{"formula": "Si₂CGe", "sg": "P3m1", "case": "(112̄0)-oriented surface, film 7.0 angstroms in thickness", "xc": "GGA-PBE", "γ_surf [J/m2]": 0.34}
{"formula": "Fe2P-type Pd₂Si", "case": "(101̄0)-oriented surface, film 16.8 angstroms in thickness", "xc": "PET-MAD-S 1.6 (machine-learned potential)", "γ_surf [J/m2]": 1.63}